DFT results

Formula; Symmetry; Method; Mean atomic volume [Å³ per atom]
Ti₂Si₂AsSe; P4mm, #99; r2SCAN; 15.9